GaInPSb (No. 156) (-1% (0001) biaxial strain) was studied in LAK, where its density of states within about 0.2 eV of the Fermi level equals 0.098 states/eV per atom.
Within PET-OMAD-S (machine-learned potential), ZnRb<sub>2</sub>GeTe<sub>4</sub> (No. 121) is found to have a lowest optical phonon at the zone centre (negative if imaginary) of 42.54 cm⁻¹.
Within PBEsol, CdZnBa<sub>4</sub> (No. 65) (-3% (001) biaxial strain) is found to have a volume of 40.2 Å³/atom.
Ga2AlN3 (P3m1) (at 20 GPa) was studied in PBEsol, where its lowest optical phonon at the zone centre (negative if imaginary) equals 115.4 cm⁻¹, its mean lattice thermal conductivity at 300 K equals 183.8 W/(m K), its lattice thermal conductivity across the c axis at 300 K equals 204.1 W/(m K), its lattice thermal conductivity along the c axis at 300 K equals 143.1 W/(m K) and its mean lattice thermal conductivity at 300 K with a single isotope of each element equals 208.1 W/(m K).